r2SCAN+rVV10 gives the reaction Ru(tmm)(CO)3 → Ru(tmm)(CO)2* + CO (Ru(tmm)(CO)3 = tricarbonyl(trimethylenemethane)ruthenium) on dimerized Si(100)-(2×1) slab bearing one OH per dimer along one side of the row and one H per dimer along the other (1.18 nm² surface unit cell) a Ru–O separation at the saddle point for the bond that forms of 2.64 Å, a Ru–C separation at the saddle point for the bond that breaks of 2.67 Å and a lower bound on the imaginary frequency of the transition state of 120 cm⁻¹.